formula, space group, case, method, strain energy per atom [meV atom⁻¹], direction-averaged in-plane stress σip (positive for tension) [GPa]
trigonal WMoS3Te, P3m1, "+3% (0001) biaxial strain, out-of-plane dimension fixed", PBE+D3(BJ), 24.29, 6.596